- hexagonal Ge2Bi2Te5, -1.5% biaxial strain in the (0001) plane: r2SCAN+rVV10 mean atomic volume 30.7 Å³/atom